We ran transition-state theory on rev-vdW-DF2//r2SCAN+rVV10 (no better than guessing on published processes) on the initial uptake of (1-ethyl-1,4-cyclohexadiene)(ethylbenzene)ruthenium after the inhibitor pyridine (100 Pa; a full layer wherever it stays) on bare TiN(100) versus amorphous SiO2 with 4.1 OH per nm² (precursor at 10 Pa) (remark: this method missed its lab check on sticking probabilities; first steps on ideal surfaces, not a film's selectivity; one patch of a glass that a learned potential made; the limits are for a further step that takes 1 s or no time; the reference surface relaxed to a lower form; the slab has a lower form; this approach missed its lab check on selectivity; uptake on SiO2 is rough; uptake on TiN(100) may be too low) and found that its lower limit of log10 of the uptake rate on TiN(100) over that on SiO2 at 150 °C is -73.6, its lower limit of log10 of the uptake rate on TiN(100) over that on SiO2 at 250 °C is -59.5, its lower limit of log10 of the uptake rate on TiN(100) over that on SiO2 at 350 °C is -49.8, its upper estimate of the log10 relative uptake rate, TiN (100) versus SiO2, at 150 °C is -67.5, its upper estimate of the log10 relative uptake rate, TiN (100) versus SiO2, at 250 °C is -51.7 and its upper estimate of the log10 relative uptake rate, TiN (100) versus SiO2, at 350 °C is -42.6.